First-principles data

Crystal & Symmetry & Functional & G [GPa] & Elastic modulus (E) [GPa] & Transverse contraction ratio & ρ [g/cm3] & Inverse volume compressibility [GPa] & Universal anisotropic index & measured \\
\hline
As1 H1 Na4 O5 & Pnma & r2SCAN & 29.6 & 74.5 & 0.26 & 3.05 & 50.8 & 0.14 & - \\
Na1 O5 Te1 V1 & P2$_1$/c & r2SCAN & 24.6 & 60.9 & 0.24 & 4.22 & 34.8 & 1.0 & - \\
YMgB & Cmcm & r2SCAN & 43.9 & 105 & 0.20 & 3.55 & 53.0 & 2.1 & - \\
Ba4 Nb1 O12 Rh3 & R-3m & r2SCAN & 61.1 & 160 & 0.31 & 6.95 & 138 & 0.40 & - \\
Ba2 Ga1 Pt2 Sn3 & Cm & r2SCAN & 24.2 & 63.9 & 0.32 & 8.51 & 56.3 & 1.1 & - \\
Au1 C2 K1 & P4/mmm & r2SCAN & 19.3 & 49.9 & 0.29 & 4.60 & 21.5 & 55 & - \\
Pd4 Pt5 Rh2 & C2/m & r2SCAN & 79.7 & 214 & 0.34 & 16.2 & 224 & 1.0 & - \\
InSe & Pnnm & r2SCAN+rVV10 & 20.2 & 50.1 & 0.24 & 6.12 & 24.0 & 3.2 & InSe (phase not stated): density 5.55 g/cm³; InSe (γ, R3m): bulk modulus 24 GPa (single crystal, single-crystal XRD) \\
Cu3 Fe1 Zn4 & P4/mmm & r2SCAN & 47.4 & 127 & 0.34 & 8.44 & 134 & 3.3 & - \\
Pd6 Sn1 Ti1 & P4/mmm & r2SCAN & 74.6 & 197 & 0.32 & 10.9 & 180 & 0.28 & - \\
Al1 Au1 Cu1 Zr1 & P6$_3$mc & r2SCAN & 63.1 & 165 & 0.31 & 9.30 & 144 & 0.02 & - \\
C$_6$H$_{16}$Br$_4$Cu$_2$N$_2$ & P2$_1$/c & r2SCAN+rVV10 & 7.4 & 20.0 & 0.34 & 2.88 & 21.0 & 4.1 & - \\
Sc4Rh2In5 & P2/m & r2SCAN & 39.8 & 102 & 0.29 & 6.87 & 78.7 & 0.36 & - \\
Mg4 Ni1 Sn1 & Immm & r2SCAN & 16.5 & 44.7 & 0.35 & 3.73 & 49.4 & 4.7 & - \\
Ag1 Au1 La4 N1 & Cmcm & r2SCAN & 19.4 & 52.9 & 0.36 & 7.45 & 62.6 & 0.56 & - \\
C4H6BF4LiO2 & P212121 & r2SCAN+rVV10 & 5.3 & 13.8 & 0.29 & 1.74 & 11.0 & 2.2 & - \\